formula	space group	case	method	result	experiment
rock-salt SrSe	Fm-3m	-	LDA	mean clamped-ion dielectric constant 5.553; directionally averaged long-wavelength refractive index 2.357; double refraction (n$_e$ − n$_o$) 0.000	electronic permittivity 4.8 (rock-salt), refractive index 2.22 (at 589 nm)
Ti$_3$In	Pm$\bar{3}$n, No. 223	neutral Ti vacancy, indium-rich, 32 atoms/cell	r²SCAN	formation energy E$_f$ 1.80 eV	-